DFT results

HSE gives the complex formed by substitutional sulfur and chlorine in an interstitial position in diamond cubic elemental silicon [Fd-3m] (charge 0, spin 1/2, about Cs symmetry, nucleus: Si with 4 Si at 2.35 to 2.36 Å, 5.57 Å from the atom with the most spin) (remark: the isotropic part lacks core polarization) an isotropic part of the ²⁹Si hyperfine tensor of -39.7 MHz and an A_dip(²⁹Si) (A∥ = A_iso + 2A_dip) of -2.03 MHz.
r²SCAN on HSE06 geometries predicts that C on O's site in α-quartz SiO2 [P3221] (charge +1, spin 1/2, about C1 symmetry, nucleus: Si with 4 O at 1.59 to 1.67 Å, 2.84 Å from the atom with the most spin) (remark: this charge is never the stable one; the isotropic part lacks core polarization) has an isotropic part of the ²⁹Si hyperfine tensor of 3.56 MHz and an A_dip(²⁹Si) (A∥ = A_iso + 2A_dip) of 0.72 MHz.